First-principles data

Compound, Space group, Case, Theory, Remark, γ_surf [J m-2]
SrPdNiGa5, Imm2, "(010) surface, 17.8 Å film", HSE12s, doubtful: it includes the strain energy of another functional's geometry, 1.12
Hf4C2AsSe, "P-6m2, hexagonal", "(11-20) surface plane, film thickness 8.5 Å", rVV10, doubtful: it includes the strain energy of another functional's geometry, 2.21
Zn3Au2Sc2, "C2/m, monoclinic", "(100) surface plane, film thickness 8.8 Å", PET-OMAD-S (machine-learned potential), -, 1.33
Hf3MoRu2, P4/mmm, "(110) surface, 9.1 Å film", optB88-vdW, doubtful: it includes the strain energy of another functional's geometry, 2.52
Nb2TiC, "P63/mmc, hexagonal", "(10-10) surface plane, film thickness 13.3 Å", r2SCAN+SOC, doubtful: it includes the strain energy of another functional's geometry, 2.64
Ag2Pt3, "I4/mmm, tetragonal", "(110) surface plane, film thickness 5.9 Å", DFT (PBEsol), -, 1.81
Au3Ca2Sr, "P4/mmm, tetragonal", "(110) surface plane, film thickness 5.1 Å", r2SCAN meta-GGA, -, 0.62
Al4PAsSb2, P3m1, "(11-20) surface, 8.3 Å film", HSE06 hybrid DFT, -, 0.54
CuLaO3, "Pbcm, orthorhombic", "(010) surface plane, film thickness 12.6 Å", r2SCAN+D3(BJ), -, 1.23
Al2La3Mg, "P4/mmm, tetragonal", "(110) surface plane, film thickness 5.3 Å", mBEEF, doubtful: it includes the strain energy of another functional's geometry, 0.76
Ti4CO5, C2/m, "(100) surface, 12.2 Å film", LDA+U, doubtful: it includes the strain energy of another functional's geometry, 0.93
HfPdAs, P-62m, "(10-10) surface, 11.5 Å film", SevenNet-0 (machine-learned potential), -, 1.05
AlNiCa, "Pbcm, orthorhombic", "(010) surface plane, film thickness 3.7 Å", r2SCAN meta-GGA, -, 1.36
Ba3Pd2Ga2, Immm, "(100) surface, 6.5 Å film", DFT (PBEsol), -, 0.69
calcium peroxide, "Pna21, orthorhombic", "(010) surface plane, film thickness 5.4 Å", PET-OMat-S (machine-learned potential), -, 1.29
RuCs2O2Cl4, "I4/mmm, tetragonal", "(100) surface plane, film thickness 10.9 Å", PET-MAD-S 1.6 (machine-learned potential), -, 0.14